Computed values

Q: What does rev-vdW-DF2 give for cyclo[CH2CH2CH2CH2CH]* on Ir(100)?
A: The nearest-neighbour C_ads–Ir_surf distance is 2.12 Å, the longest C–C bond in the adsorbed species is 1.54 Å and the longest C-H bond length in the adsorbate is 1.16 Å.